{"compound": "BaAuCuZn", "space_group": "R3m", "method": "SevenNet-l3i5 (machine-learned potential)", "remark": "without LO-TO splitting", "highest zone-center phonon frequency [cm⁻¹]": 186}
{"compound": "HfPt2Se4Te2", "space_group": "P-3m1", "method": "rVV10", "volume [Å³ per atom]": 25}
{"compound": "magnesium yttrium silicide Mg2YSi2", "space_group": "P4/mmm", "system": "(001) in-plane biaxial strain of -1.6%", "method": "PET-OMAD-S (machine-learned potential)", "lowest optical phonon at the zone centre (negative if imaginary) [cm⁻¹]": 137.7}
{"compound": "Mg5S4Te", "space_group": "R3m", "method": "DFT-HSE06", "calculated band gap [eV]": 2.1}